Hf₂CrN (space group R3̄m) / DFT-HSE06 / volume per atom 16.4 Å³ per atom